crystal & symmetry & case & method & result & measured \\
\hline
Sc$_3$Nb$_7$Al$_2$ & P4/mmm, #123 & - & DFT (r2SCAN) & magnetization M 0.0 Bohr magnetons per atom & - \\
LuSbS$_3$ & Pnma, #62 & (001) surface & r2SCAN+rVV10 & surface formation energy 0.2 J m-2 & - \\
ReB & P$\bar{6}$m2, #187 & - & DFT (r2SCAN) & G 246 GPa; Young's modulus of elasticity 602 GPa & - \\
zinc germanium nitride (ZnGeN$_2$) & I$\bar{4}$2d, #122 & - & G0W0 with spin-orbit coupling & theoretical E$_g$ 3.2 eV & ZnGeN2 (Pna21): band gap 3.4 eV (direct) \\
Si$_{17}$C$_{18}$ & R3, #146 & - & r2SCAN, of the electrons alone, at long wavelengths & refractive index 2.581; optical anisotropy Δn 0.041 & - \\
NaCuAl$_2$Te$_4$ & P2$_1$/m, #11 & - & r2SCAN+rVV10 & average volume per atom 30 Å³/atom & - \\
CsFe$_3$Te$_3$ & P$\bar{3}$, #147 & - & r2SCAN+rVV10 & B$_0$ 23 GPa & - \\
Sr2AgCd2V3O12 & I41/acd & - & hybrid DFT (HSE06) & theoretical E$_g$ 4.0 eV & - \\